Simulation summary

DFT-PBEsol gives CaAs3 [C2/m] a formation enthalpy of -0.57 eV per atom.